First-principles data

r2SCAN gives pyrite-type MgSe2 (space group Pa-3) an ε∞ (r2SCAN) of 6.44. r2SCAN gives bronze-phase TiO2 an ε∞ (r2SCAN) of 5.51. Experimentally, TiO2 (rutile, P42/mnm) has an electronic permittivity of 7.37 (weighted mean over directions). r2SCAN predicts that the lead gold sulfide PbAu2S2 (space group P41212) has an ε∞ (r2SCAN) of 9.88. r2SCAN predicts that the rubidium zinc scandium sulfide RbZn3ScS5 (space group R3m) has an ε∞ (r2SCAN) of 5.35. r2SCAN gives alpha-LiAlH4 (space group P21/c) an ε∞ (r2SCAN) of 2.90. r2SCAN predicts that the sodium aluminum sulfide NaAlS2 (space group I-42d) has an ε∞ (r2SCAN) of 3.76. r2SCAN predicts that the cesium bismuth chloride Cs3BiCl6 (space group P21/c) has an ε∞ (r2SCAN) of 2.76. r2SCAN gives Rb2YBrF4 (space group P4/mmm) an ε∞ (r2SCAN) of 2.48.